DFT results

Compound & System & Method & Remark & Mg 2p binding energy minus that of magnesium substituting for boron in charge state -1 [eV] & Initial-state Mg 2p binding-energy shift with respect to the Mg_B defect with charge -1 [eV] & Final-state contribution to the Mg 2p core-level shift relative to Mg on the B site in charge state -1 [eV] \\
\hline
hexagonal boron nitride & pair made of silicon at the boron position and magnesium at the boron position, at the measured lattice, charge 0, atom: Mg with 4 N at 1.89 to 2.30 Å, part of the defect & r2SCAN ΔSCF & such values missed their lab check, which had only other elements; the frozen core may make Mg's shifts 10 to 20% too large & 1.45 & 1.42 & 0.03 \\